Sr2Ca6IrPd (Fm-3m), neutral strontium on the calcium site (Sr_{Ca}), 40-atom cell; HLE17; DOS within ~0.4 eV of E_F: 0.774 states/eV per atom
CuP4 (0 1 0) (P2_1/c), 9.7 Å film; r2SCAN; work function Φ: 5.1 eV
cinnabar-type CdTe (P3121), Al substituting for Cd, 1 in 12; r2SCAN (remark: doubtful); energy of substitution: 1.0 eV
Hf2ZnC (10-10) (P6_3/mmc), 8.4 Å film; HSE06 (remark: doubtful: it includes the strain energy of another functional's geometry); E_surf: 2.1 J/m^2
Y2CrMnO6 (P2_1/c); PBEsol (remark: not the ground state); largest on-site spin moment: 3.299 μ_B
LaZrSi (P4/nmm), (100) surface, 6.4 Å film; HSE06 (remark: doubtful: it includes the strain energy of another functional's geometry); E_surf: 1.4 J/m^2
Cu2SnBr6 (R-3), sheet, 1 layer; HSE06+D3; theoretical E_g: 1.8 eV
Ti3W4 (R-3m), (0001) surface, 6.3 Å film; HSE06; theoretical E_g: 0.0 eV